Computed values

Within transition-state theory on PBEsol, a single Co adatom at an A step (with a square microfacet) of Ru(0001) (remark: the same calculation in r2SCAN+rVV10 missed its lab check on barriers) is found to have a per-path rate constant for adatom hopping on the terrace at 25 °C of 2.6e+06 s⁻¹, a per-path rate constant for adatom hopping on the terrace at 100 °C of 4.5e+07 s⁻¹, a per-path rate constant for adatom hopping on the terrace at 250 °C of 1.1e+09 s⁻¹ and a per-path rate constant for adatom hopping on the terrace at 400 °C of 6.7e+09 s⁻¹.